Simulation summary

With ωB97M-V/SMD//B3LYP-D4, we obtain for Ge–Si bond scission in aqueous Ge(SiH₃)(OH)₂-SiH₃, a molecular model of SiGe, by H2O with the aid of H₃PO₄ (direct mechanism with no adduct intermediate, 3 additional explicit waters, etchant concentration 1 mol/L) (remark: this method missed its lab check; the change with temperature is unreliable; a lower path may exist; ωB97M-V's barriers for Ge and SiGe are far above those from measured etch rates) a Gibbs energy barrier at 80 °C (largest rise from the reactants or any minimum reached first) of 187.1 kJ/mol, a log10 of the Eyring rate per bond in s⁻¹ (80 °C, 1 mol/L of etchant) of -14.8, a Gibbs energy barrier at 160 °C (largest rise from the reactants or any minimum reached first) of 205.5 kJ/mol and a log10 of the Eyring rate per bond in s⁻¹ (160 °C, 1 mol/L of etchant) of -11.8. Calculations on Si–N bond cleavage in SiH₃-NHSiH₃ (H-rich nitride or polysilazane model cluster) via acidic hydrolysis with aqueous H₃O⁺ (extra explicit waters: 3, etchant: 1 M, mechanism: associative) with ωB97M-V/SMD//B3LYP-D4 (remark: this method missed its lab check; the change with temperature is unreliable; rough, as its top isn't a saddle; ωB97M-V's Si-N barriers are far below those from measured etch rates) yield a Gibbs energy barrier at 80 °C (largest rise from the reactants or any minimum reached first) of 47.1 kJ/mol, a log10 of the Eyring rate per bond in s⁻¹ (80 °C, 1 mol/L of etchant) of 5.9, a Gibbs energy barrier at 160 °C (largest rise from the reactants or any minimum reached first) of 58.8 kJ/mol and a log10 of the Eyring rate per bond in s⁻¹ (160 °C, 1 mol/L of etchant) of 5.9. With ωB97M-V/SMD//B3LYP-D4, we obtain for the aqueous oxidation of the Si-Si bond of Si(SiH3)2(OH)-SiH3 (a cluster model of silicon) by HO2⁻ (3 further explicit waters, etchant at 1 mol/L, multistep oxidation) (remark: this method missed its lab check; the change with temperature is unreliable) a Gibbs energy barrier at 80 °C (largest rise from the reactants or any minimum reached first) of 31.4 kJ/mol and a log10 of the Eyring rate per bond in s⁻¹ (80 °C, 1 mol/L of etchant) of 8.2. Calculations on the cleavage of the Ge-H bond in GeH(GeH₃)₂-H (Ge cluster model) by aqueous OH⁻ (direct mechanism with no adduct intermediate, 6 additional explicit waters, etchant concentration 1 mol/L) with ωB97M-V/SMD//B3LYP-D4 (remark: this method missed its lab check; the change with temperature is unreliable; ωB97M-V's barriers for Ge and SiGe are far above those from measured etch rates) yield a Gibbs energy barrier at 80 °C (largest rise from the reactants or any minimum reached first) of 126.7 kJ/mol and a log10 of the Eyring rate per bond in s⁻¹ (80 °C, 1 mol/L of etchant) of -5.9. With ωB97M-V/SMD//B3LYP-D4, we obtain for the aqueous cleavage of the Zn-O bond of Zn(OH)(H2O)2-OSn(OH)3 (a cluster model of an oxide of In, Ga, Zn or Sn, such as IGZO or ITO) by H2O2 (keeping its O-O bond) (1 M etchant, 3 more waters treated explicitly, bond from the metal to the incoming group forms first) (remark: this method missed its lab check; the change with temperature is unreliable; the metal has fewer neighbors than in many solids, so may react far more easily than its film; the metal may hold too few waters; ωB97M-V's barriers on metals are below measured ones; forms with a further bridge, which can be much lower, were left out) a Gibbs energy barrier at 80 °C (largest rise from the reactants or any minimum reached first) of 22.4 kJ/mol and a log10 of the Eyring rate per bond in s⁻¹ (80 °C, 1 mol/L of etchant) of 9.6. With ωB97M-V/SMD//B3LYP-D4, we obtain for the aqueous oxidation of the Si-Si bond of Si(OSiH3)(SiH3)2-SiH3 (a cluster model of silicon under its native oxide) by H2O2 (3 further explicit waters, etchant at 1 mol/L, multistep oxidation) (remark: this method missed its lab check; the change with temperature is unreliable) a Gibbs energy barrier at 80 °C (largest rise from the reactants or any minimum reached first) of 121.4 kJ/mol and a log10 of the Eyring rate per bond in s⁻¹ (80 °C, 1 mol/L of etchant) of -5.1. Calculations on the aqueous cleavage of the Si-H bond of Si(OSiH3)2(SiH3)-H (a cluster model of silicon's native oxide) by water (model with 3 extra explicit waters, reacting associatively in pure water) with ωB97M-V/SMD//B3LYP-D4 (remark: this method missed its lab check; the change with temperature is unreliable) yield a Gibbs energy barrier at 80 °C (largest rise from the reactants or any minimum reached first) of 106.4 kJ/mol, a log10 of the Eyring rate per bond in s⁻¹ (80 °C, in pure water) of -2.9, a Gibbs energy barrier at 160 °C (largest rise from the reactants or any minimum reached first) of 122.0 kJ/mol and a log10 of the Eyring rate per bond in s⁻¹ (160 °C, in pure water) of -1.8. With ωB97M-V/SMD//B3LYP-D4, we obtain for the aqueous oxidation of the Si-Si bond of Si(SiH3)2(OH)-SiH3 (a cluster model of silicon) by H2O2 with F⁻ (1 mol dm⁻³ preassociated etchant, 3 further water molecules treated explicitly, oxidation in more than one elementary step) (remark: this method missed its lab check; the change with temperature is unreliable) a Gibbs energy barrier at 80 °C (largest rise from the reactants or any minimum reached first) of 88.0 kJ/mol and a log10 of the Eyring rate per bond in s⁻¹ (80 °C, 1 mol/L of preassociated etchant) of -0.1. With ωB97M-V/SMD//B3LYP-D4, we obtain for the aqueous cleavage of the Si-Cl bond of Si(OSiH3)3-Cl (a cluster model of SiO2 with leftover Cl) by water (helped by HF) (3 further explicit waters, etchant at 1 mol/L, associative path) (remark: this method missed its lab check; the change with temperature is unreliable) a Gibbs energy barrier at 80 °C (largest rise from the reactants or any minimum reached first) of 65.6 kJ/mol and a log10 of the Eyring rate per bond in s⁻¹ (80 °C, 1 mol/L of etchant) of 3.2. Calculations on GeH₂(GeH₃)-H oxidation at the Ge-H bond (Ge cluster model, oxidant: HO₂⁻, solvent: water) (etchant conc. 1 M, single-step oxidation, 3 added explicit H₂O) with ωB97M-V/SMD//B3LYP-D4 (remark: this method missed its lab check; the change with temperature is unreliable; B3LYP-D4 and ωB97M-V disagree, so the saddle may be misplaced; probably too high, as this functional overestimates saddles with a long O-O bond; ωB97M-V's barriers for Ge and SiGe are far above those from measured etch rates) yield a Gibbs energy barrier at 80 °C (largest rise from the reactants or any minimum reached first) of 148.4 kJ/mol and a log10 of the Eyring rate per bond in s⁻¹ (80 °C, 1 mol/L of etchant) of -9.1. With ωB97M-V/SMD//B3LYP-D4, we obtain for the aqueous oxidation of the Ge-Ge bond of GeHF2-GeH3 (a cluster model of germanium) by H2O2 (3 further explicit waters, etchant at 1 mol/L, multistep oxidation) (remark: this method missed its lab check; the change with temperature is unreliable; ωB97M-V's barriers for Ge and SiGe are far above those from measured etch rates) a Gibbs energy barrier at 80 °C (largest rise from the reactants or any minimum reached first) of 128.8 kJ/mol and a log10 of the Eyring rate per bond in s⁻¹ (80 °C, 1 mol/L of etchant) of -6.2. With ωB97M-V/SMD//B3LYP-D4, we obtain for the HF-promoted cleavage of the Si–F bond by H2O in aqueous Si(OSiH₃)₂(OH)–F (a model cluster for fluorinated SiO₂) (extra explicit waters: 3, etchant: 1 M, mechanism: associative) (remark: this method missed its lab check; the change with temperature is unreliable) a Gibbs energy barrier at 80 °C (largest rise from the reactants or any minimum reached first) of 88.0 kJ/mol and a log10 of the Eyring rate per bond in s⁻¹ (80 °C, 1 mol/L of etchant) of -0.2.